Calculated properties

r²SCAN-D4//ωB97X-D3(BJ) gives the gas-phase dissociative ionization e⁻ + GeMe3(OH) → GeMe3 + OH⁺ + 2 e⁻ (remark: not checked against measurements) a thermodynamic threshold (T = 0 K) of 17.39 eV. ωB97M-V//ωB97X-D3(BJ) gives the gas-phase dissociative ionization e⁻ + BMe(NH2) → BMe + NH2⁺ + 2 e⁻ (remark: not checked against measurements) a thermodynamic threshold (T = 0 K) of 15.60 eV. ωB97M-V//ωB97X-D3(BJ) predicts that the gas-phase dissociative ionization e⁻ + GeMe3F → GeMe2F + CH3⁺ + 2 e⁻ (remark: not checked against measurements) has a thermodynamic threshold (T = 0 K) of 13.20 eV. B2GP-PLYP-D3(BJ)//ωB97X-D3(BJ) predicts that the gas-phase dissociative electron attachment e⁻ + IrO(OH)2 → Ir(OH)2 + O⁻ (remark: not checked against measurements; includes a large, rough spin-orbit shift; a ground state's spin is unsure) has a thermodynamic threshold (T = 0 K) of 3.71 eV. B2GP-PLYP-D3(BJ)//ωB97X-D3(BJ) predicts that the gas-phase ion-pair formation e⁻ + AlCl2(NHtBu) → AlCl2⁻ + NHtBu⁺ (rearranged) + e⁻ (remark: not checked against measurements) has a thermodynamic threshold (T = 0 K) of 6.97 eV. B2GP-PLYP-D3(BJ)//ωB97X-D3(BJ) gives the gas-phase dissociative electron attachment e⁻ + SnH3(NMe2) → SnH2(NMe2)⁻ + H (remark: not checked against measurements) a thermodynamic threshold (T = 0 K) of 1.07 eV. PBE0-D3(BJ)//ωB97X-D3(BJ) predicts that the gas-phase ion-pair formation e⁻ + TiF4(NCMe) → TiF4⁻ + MeCN⁺ + e⁻ (NCMe: acetonitrile) (remark: not checked against measurements) has a thermodynamic threshold (T = 0 K) of 10.72 eV. B2GP-PLYP-D3(BJ)//ωB97X-D3(BJ) gives the gas-phase dissociative ionization e⁻ + SiF2(NMe2) → SiF2⁺ + NMe2 + 2 e⁻ (remark: not checked against measurements) a thermodynamic threshold (T = 0 K) of 12.75 eV. PBE0-D3(BJ)//ωB97X-D3(BJ) gives the gas-phase ion-pair formation e⁻ + Ru(PhEt)(dmbd) → Ru(dmbd)⁻ + PhEt⁺ + e⁻ (PhEt: ethylbenzene, dmbd: 2,3-dimethylbutadiene) (remark: not checked against measurements) a thermodynamic threshold (T = 0 K) of 11.23 eV. B2GP-PLYP-D3(BJ)//ωB97X-D3(BJ) predicts that dissociative electron ionisation of an isolated CH2FCH=CH2 molecule into H⁺, neutral CH2FCHCH and 2 outgoing electrons (parent molecule: 3-fluoropropene) (remark: this method's mean absolute error is over its lab check's limit) has a thermodynamic threshold (T = 0 K) of 18.27 eV. ωB97M-V//ωB97X-D3(BJ) predicts that the loss of H⁻ from AsH(OH) on gas-phase electron attachment to leave neutral As(OH) (remark: not checked against measurements) has a thermodynamic threshold (T = 0 K) of 2.05 eV. ωB97M-V//ωB97X-D3(BJ) predicts that the gas-phase ion-pair formation e⁻ + Ti(NHMe)4 → Ti(NHMe)3⁺ + NHMe⁻ + e⁻ (remark: not checked against measurements) has a thermodynamic threshold (T = 0 K) of 8.91 eV. r²SCAN-D4//ωB97X-D3(BJ) gives the gas-phase EI fragmentation CFCl2 + e⁻ → [CCl2]⁺ + F + 2e⁻ (remark: not checked against measurements) a thermodynamic threshold (T = 0 K) of 13.30 eV. ωB97M-V//ωB97X-D3(BJ) gives the gas-phase EI fragmentation pathway WO2(OH) + e⁻ → [WO2]⁺ + OH + 2e⁻ (remark: not checked against measurements) a thermodynamic threshold (T = 0 K) of 14.15 eV. ωB97M-V//ωB97X-D3(BJ) predicts that the loss of Br⁻ from VO2Br on gas-phase electron attachment to leave neutral VO2 (remark: not checked against measurements; unsure, as CCSD(T) disagrees) has a thermodynamic threshold (T = 0 K) of 0.16 eV. CCSD(T)//ωB97X-D3(BJ) predicts that the loss of Br⁻ from COBr2 on gas-phase electron attachment to leave neutral COBr (remark: not checked against measurements) has a thermodynamic threshold (T = 0 K) of -0.95 eV. CCSD(T)//ωB97X-D3(BJ) predicts that the gas-phase dissociative electron attachment e⁻ + n-Si4H10 → SiH3SiH2SiH2 + SiH3⁻ (parent molecule: tetrasilane) (remark: not checked against measurements) has a thermodynamic threshold (T = 0 K) of 1.80 eV. ωB97M-V//ωB97X-D3(BJ) predicts that CF3CHCH⁻ formation from gas-phase CF3CH=CHF by electron attachment with loss of a neutral fluorine atom (parent molecule: (E)-1,3,3,3-tetrafluoropropene) (remark: not checked against measurements) has a thermodynamic threshold (T = 0 K) of 3.71 eV. PBE0-D3(BJ)//ωB97X-D3(BJ) predicts that the gas-phase dissociative ionization e⁻ + Ni(C2Me2)(CO)2 → Ni(C2Me2)(CO)⁺ + CO + 2 e⁻ (C2Me2: 2-butyne) (remark: not checked against measurements; the double hybrid and the other functionals disagree) has a thermodynamic threshold (T = 0 K) of 8.29 eV. PBE0-D3(BJ)//ωB97X-D3(BJ) predicts that the gas-phase dissociative electron attachment e⁻ + GaMe2(CF3) → GaMe(CF3) + CH3⁻ (remark: not checked against measurements) has a thermodynamic threshold (T = 0 K) of 3.24 eV. CCSD(T)//ωB97X-D3(BJ) predicts that the gas-phase dissociative electron attachment e⁻ + Si(iPr)Cl2 → Si(iPr)Cl⁻ + Cl (remark: not checked against measurements) has a thermodynamic threshold (T = 0 K) of 2.41 eV. CCSD(T)//ωB97X-D3(BJ) predicts that the gas-phase dissociative ionization e⁻ + CrO2(NH2)2 → CrO2(NH2)⁺ + NH2 + 2 e⁻ (remark: not checked against measurements; some of this molecule's thresholds have a large triples correction; a structure keeps a stray imaginary mode) has a thermodynamic threshold (T = 0 K) of 12.18 eV. B2GP-PLYP-D3(BJ)//ωB97X-D3(BJ) gives the gas-phase dissociative electron attachment e⁻ + GeCl3(OMe) → GeCl3 + OCH3⁻ (remark: not checked against measurements) a thermodynamic threshold (T = 0 K) of 2.20 eV. r²SCAN-D4//ωB97X-D3(BJ) gives the gas-phase dissociative electron attachment e⁻ + TaMe4 → TaMe3⁻ + CH3 (remark: not checked against measurements; a structure keeps a stray imaginary mode; a ground state's spin is unsure) a thermodynamic threshold (T = 0 K) of 2.71 eV.